First-principles data

Ga vacancy near the Al<sub>2</sub>O<sub>3</sub>/As-terminated In<sub>0.5</sub>Ga<sub>0.5</sub>As(001) interface, 2.4 Å into the In<sub>0.5</sub>Ga<sub>0.5</sub>As from interface 2, lower As-terminated (001) In<sub>0.5</sub>Ga<sub>0.5</sub>As surface against Al<sub>2</sub>O<sub>3</sub>, 4 As nearest neighbours / r2SCAN (remark: one site in one model; one charge is only metastable; the defect moves or rebonds away from this site; not converged with the cell's size; the same calculation in HSE06 missed its lab check) / E<sub>t</sub> − E<sub>v</sub> (+3/+2), In<sub>0.5</sub>Ga<sub>0.5</sub>As: 0.39 eV / E<sub>t</sub> − E<sub>v</sub> (+3/+1), In<sub>0.5</sub>Ga<sub>0.5</sub>As: -0.32 eV / E<sub>t</sub> − E<sub>v</sub> (+2/+1), In<sub>0.5</sub>Ga<sub>0.5</sub>As: -1.02 eV / E<sub>t</sub> − E<sub>v</sub> (+1/-1), In<sub>0.5</sub>Ga<sub>0.5</sub>As: 0.60 eV / E<sub>t</sub> − E<sub>v</sub> (0/-1), In<sub>0.5</sub>Ga<sub>0.5</sub>As: 0.35 eV / E<sub>t</sub> − E<sub>v</sub> (-1/-2), In<sub>0.5</sub>Ga<sub>0.5</sub>As: 1.14 eV